Calculated properties

Ta4Pd (010) surface (Fmmm), 4.5 Å thick layer / PET-OMat-S (machine-learned potential) / surface energy: 2.22 J/m²